Computed values

## Pt<sub>6</sub>Ni<sub>2</sub>Al, (001) film, slab thickness of about 8 Å, indexed in the ordered cell, Pt atoms nearest the surface replaced with Ir
rMS-RPBEl results
remark: doubtful
net magnetization: 0.31 Bohr magnetons per atom

## rhombohedral Pd<sub>3</sub>S<sub>8</sub> (R-3), selenium at the sulfur position (4-fold site), on 1 of 24 sublattice sites
r2SCAN results
substitution energy E<sub>sub</sub>: 0.20 eV

## MnAsSeS3 (P-1)
rev-vdW-DF2 results
formation enthalpy: -0.38 eV/atom

## orthorhombic Mg<sub>2</sub>Cd<sub>3</sub>AgCu<sub>2</sub> (C222)
SevenNet-l3i5 (machine-learned potential) results
formation enthalpy: -0.05 eV/atom

## rhombohedral AuCu (R-3m)
BLYP results
remark: doubtful: it includes the strain energy of another functional's geometry
formation enthalpy: 0.11 eV/atom
experiment: AuCu (phase not stated): formation enthalpy -0.0967 eV/atom (298.15 K)

## triclinic Bi<sub>8</sub>S<sub>9</sub>O<sub>3</sub> (P1)
PBEsol results
avg. distance from S to its 3 NNs: 2.791 Å

## tetragonal Ta<sub>4</sub>Mn(1 1 0) surface (I4/m), 5.1 Å thick film
r2SCAN results
E<sub>surf</sub>: 2.98 J/m²

## monoclinic Sb<sub>3</sub>AsTe<sub>3</sub> (Pm)
PET-OMAD-S (machine-learned potential) results
remark: doubtful: it includes the strain energy of another functional's geometry
formation enthalpy: -0.05 eV/atom

## monoclinic In<sub>4</sub>N<sub>2</sub>PAs (Cm)
PBEsol results
a-axis lattice constant: 6.644 Å
length of lattice vector b: 3.837 Å
lattice parameter c: 13.12 Å
theoretical density: 5.977 g/cm³
mean NN distance: 2.304 Å
avg. distance from As to its 4 NNs: 2.572 Å

## hexagonal V<sub>4</sub>AuSiC<sub>2</sub>(11-20) surface (P-6m2), 7.3 Å thick film
r2SCAN+SOC results
remark: doubtful: it includes the strain energy of another functional's geometry
E<sub>surf</sub>: 2.68 J/m²

## trigonal NiAu<sub>2</sub>Sb<sub>6</sub>(11-20) surface (P-31m), 10.2 Å thick film
r2SCAN results
average DOS within approximately ±0.2 eV of the Fermi level: 0.446 states/eV per atom

## CaPS<sub>3</sub>, neutral vacant phosphorus site in a sheet, 40-atom supercell
r2SCAN results
separation of the outermost nuclei along the surface normal: 4.346 Å
avg. 1NN radial relaxation around the defect (+ outward, − inward): -0.402 Å
max. displacement of host atoms: 1.991 Å

## Pb3Zn2S5 (C2/m), (010) surface, 8.2 Å film
HSE06 results
calculated band-gap energy: 2.17 eV

## orthorhombic Ca<sub>3</sub>MgIn(0 0 1) surface (Cmcm), 5.4 Å thick film
LDA results
remark: doubtful: it includes the strain energy of another functional's geometry
E<sub>surf</sub>: 0.67 J/m²

## trigonal Li<sub>2</sub>PdBr<sub>6</sub> (P-31m)
PBEsol+DMFT results
largest long-lived d-shell local moment in the paramagnetic state: 0.000 Bohr magnetons
instantaneous d-shell moment (maximum over sites): 1.005 Bohr magnetons

## orthorhombic PbFe<sub>2</sub>HfO<sub>6</sub> (Amm2), hydrogen at the oxygen position (next to 1 Fe and 1 Hf), dopant: H, 16.7%
HLE16 results
remark: not the ground state
total magnetic moment per cell: 8.999 Bohr magnetons
maximum atom-resolved spin moment: 3.897 Bohr magnetons

## tetragonal PtPd<sub>9</sub>Zn<sub>2</sub> (P4/mmm)
r2SCAN results
a-axis lattice constant: 3.877 Å
lattice parameter c: 11.71 Å

## tetragonal LaTi<sub>2</sub>Ga<sub>4</sub>(1 0 1) surface (I4/mmm), 12.7 Å thick film
r2SCAN results
mean NN distance: 2.687 Å
film thickness (nucleus to nucleus): 10.91 Å
closest atom–atom distance: 2.545 Å

## tetragonal Ta<sub>2</sub>Pt (I4/mcm)
PET-MAD-S 1.6 (machine-learned potential) results
formation enthalpy: -0.45 eV/atom

## monoclinic In<sub>6</sub>Al<sub>2</sub>N<sub>4</sub>As<sub>3</sub>P (Cm)
PET-OMat-S (machine-learned potential) results
formation enthalpy: -0.07 eV/atom

## rhombohedral Pb<sub>4</sub>SO<sub>7</sub> (R3)
OFR2 results
remark: doubtful: the average over energy may be far from the value at the Fermi level itself, and can even change the other way
average DOS within approximately ±0.4 eV of the Fermi level: 0.467 states/eV per atom

## monoclinic Cu<sub>4</sub>Cd<sub>2</sub>SnSiS<sub>2</sub>Se<sub>6</sub> (Cm)
PBEsol results
mixing enthalpy with respect to Cm Cu<sub>2</sub>CdSnSSe<sub>3</sub> and Cm Cu<sub>2</sub>CdSiSSe<sub>3</sub>: 8.753 meV atom⁻¹

## tetragonal Nb<sub>2</sub>VRh (P4<sub>2</sub>/mmc), molybdenum at the vanadium position, on 1 of 8 sublattice sites
vdW-DF2 results
average DOS within approximately ±0.4 eV of the Fermi level: 1.112 states/eV per atom

## tetragonal HfRh<sub>2</sub>Al<sub>5</sub> (I4/mmm)
PBEsol results
softest optical mode frequency at q = 0 (negative if unstable): 115.3 cm⁻¹